Computed values

## freestanding (101)-oriented tetragonal HfO$_{2}$ (P42/nmc) thin film with a thickness of 2 cation layers, 4 oxygen per 45 Å² of each face exchanged for 2 fluorine apiece, indices for lattice parameters 3.6, 3.6 and 5.2 Å
one-shot HSE06 on r2SCAN+rVV10 orbitals and geometries results
remark: not checked against measurements; the film left that phase as it relaxed, and what it became depends on the search; the phase may yet survive in DFT; the k-mesh can miss a band edge
ionisation energy (mean of both faces): 11.00 eV
electron affinity (mean of both faces): 3.52 eV
computed band gap (counting any surface states): 7.48 eV